Simulation summary

Calculations on the RuAl(110) surface carrying 1.0 adsorbed sulfur atoms per nm², with no adsorbates beforehand (1.00 nm² cell) with rev-vdW-DF2//r²SCAN+rVV10 (remark: r2SCAN+rVV10 missed its lab check on level shifts; r2SCAN+rVV10's magnetism here may be an artefact) yield a work function (WF) of 5.04 eV and a change in work function from the unmodified surface of 0.11 eV. With r²SCAN+rVV10, we obtain for a C atom (bonded to 2 H, C and Al; one of 2 alike) of intact adsorbed AlEt3 on bare (001) surface of C54-TiSi2 (coverage 0.64 per nm²) (remark: the thin slab distorts; the surface is metastable, as it has a lower form) a bonded C–H distance of 1.10 Å, a d(C–C) of 1.54 Å, a bonded C–Al distance of 2.00 Å and a height h above the top non-H atom of the adsorbate-free slab of 3.2 Å. With r²SCAN+rVV10//rev-vdW-DF2, we obtain for the elementary step SiH3Cl* → SiH3* + Cl* on the Si-terminated (011) surface of PtSi (axes b < a < c) (remark: not checked against measurements) a reaction energy E_rxn, non-interacting separate adsorbates of -1.64 eV. Calculations on a C atom (in CH3O; bonded to 3 H and O) of reacted MeOH (split into CH3O (on Mo) and H (on Mo)) on uncovered (110) face of molybdenum (coverage 0.89 per nm²) with RPBE ΔSCF on r²SCAN+rVV10 geometries (remark: other products may be lower) yield a BE(C 1s) relative to the Fermi edge with single-line experimental calibration of 286.24 eV. Calculations on the 90° Shockley partial dislocation in GaSb [#216] (Burgers vector 1/6⟨112⟩, line along ⟨110⟩, glide plane (111), core structure: glide set, with the single-period reconstruction, dipole array with cores 21 Å apart) with DFT-r2SCAN (remark: the same calculation in HSE06 missed its lab check; the cell has little or no gap, so it may not be converged; bands overlap or are partly filled) yield a highest occupied level relative to the bulk VBM, over both cores (bulk band gap 0.42 eV) of 0.04 eV and a lowest unoccupied level relative to the bulk VBM (over both cores, bulk band gap 0.42 eV) of 0.03 eV. Calculations on SiH3F on Si-terminated TaSi2(10-12) with optB88-vdW//rev-vdW-DF2 (remark: the same calculation in rev-vdW-DF2 missed its lab check on binding energies; some starts fell apart, so it may be short-lived) yield a harmonic free energy of adsorption at 10 Pa and 200 °C of 0.41 eV, a harmonic free energy of adsorption at 10 Pa and 300 °C of 0.66 eV and a harmonic free energy of adsorption at 10 Pa and 400 °C of 0.92 eV. With DFT-PBEsol, we obtain for the 8-formula-unit perovskite SrTiO3 cell containing 2 Ta in place of Ti and 1 vacant Sr site (lowest arrangement found, stress-free, space group P2, pseudocubic axes a ≤ b ≤ c) (remark: the same calculation in r2SCAN+rVV10 missed its lab check; the cell is polar, so this may be a frozen ferroelectric's response; omits the quantum motion that keeps real SrTiO3 non-polar) an ω_soft (E ∥ a) of 67 cm-1, a soft phonon frequency for polarization along b of 50 cm-1, a polar soft-mode frequency ωSM along c of 144 cm-1, a fractional soft-mode contribution to ε_ion along a of 0.74, a soft-mode fraction of the ionic dielectric constant along b of 0.13 and a soft-mode fraction of the ionic dielectric tensor component ε_ion,cc of 0.16. Calculations on a Zn atom (bonded to 4 O; 3.72 Å from the defect) at an O vacancy holding one H (charge -1; as H on metal; the missing O was bonded to 1 Ga and 3 Zn; nearest metals Zn at 2.0 Å, Ga at 2.2 Å, Zn at 2.5 Å, Zn at 2.5 Å and Zn at 2.7 Å) in low-density non-crystalline InGaZnO4 (mass density 5.53 g/cm³) with HSE06 on r²SCAN geometries (remark: such values missed their lab check; a learned potential made the glass; it may ionize in a larger cell; metals trap two of the electrons, and in HSE06 such forms are almost never as stable as charge +1) yield a nuclear quadrupole coupling constant C_Q of ⁶⁷Zn of 25.5 MHz. Calculations on the Au_i defect in monoclinic HfO2 [#14] (net spin 0 μB at charge +3 and 1 μB at charge +2) with DFT-r2SCAN (remark: one charge is never the lowest (negative U); the host also self-traps holes; such energies were too low in their lab check) yield a vertical photoluminescence energy for hole capture at charge +2 of 0.30 eV and an E_opt (vertical), hole photoionization to the valence band from charge +3 of 2.74 eV. Calculations on the reaction O-WCl4* + H2O → O-WCl3(OH)* + HCl (co-reactant's ligand exchange; following O-H* + WCl5 → O-WCl4* + HCl; the grafted W is bonded to one O and one OH of the surface) on α-cristobalite SiO2(101) with 4.9 single Si-OH groups per nm² (1.63 nm² cell) with r²SCAN+rVV10 (remark: the saddle may be that of another motion) yield a change in activation energy on including ZPE, with the adsorbed state as the initial state of -0.13 eV and a ZPE contribution to the saddle-point energy relative to the separated reactants of -0.02 eV. With optB88-vdW//rev-vdW-DF2, we obtain for the decomposition step of surface-bound cyclic C(CCH3)CCHCHCH to cyclic C(CCH2)CCHCHCH plus adsorbed H on Al/Ni-terminated NiAl(110) (remark: the same calculation in rev-vdW-DF2 missed its lab check) an Ea from the adsorbed reactant of 0.73 eV. With DFT-PBEsol, we obtain for diffusion of the Ti vacancy in bulk rock-salt TiN (remark: not checked against measurements) a migration energy (Em) of 4.01 eV. Calculations on the gas-phase ion-pair formation e⁻ + TaCl3(NMe2) → TaCl3⁺ + NMe2⁻ + e⁻ with PBE0-D3(BJ)//ωB97X-D3(BJ) (remark: not checked against measurements) yield a thermochemical threshold at 0 K of 10.91 eV. Calculations on SiH2Cl adsorbed on Si-terminated Mo5Si3(110) with optB88-vdW//rev-vdW-DF2 (remark: the same calculation in rev-vdW-DF2 missed its lab check; some starts fell apart, so it may be short-lived) yield a formation energy w.r.t. SiH4(g) + HCl(g) + H2(g) of -2.24 eV. With PBEsol on rescaled r²SCAN geometries, we obtain for a free-standing 1.53 nm thick (111) film of CoSi2 [Fm-3m] (15 atomic layers, both faces Si-terminated and cut 0.77 Å above the next Co layer) (remark: this method missed its lab check on elements' work functions) a WF of 5.15 eV. Calculations on Si at the coincidence interface of Mo(110) with N-terminated TiN(111) (one solute atom per 0.98 nm², matched at 14:13 surface cells, rotated by 0.8°, TiN strained by 0.2% and -2.7%) with RPBE (remark: the same calculation in r2SCAN missed its lab check; an idealized interface, with no sites tried inside the TiN; the fracture surfaces are metastable) yield a solute-induced change in the work of separation per solute atom in the Rice-Wang model, solute on the TiN side after fracture (negative = embrittling) of -1.24 eV.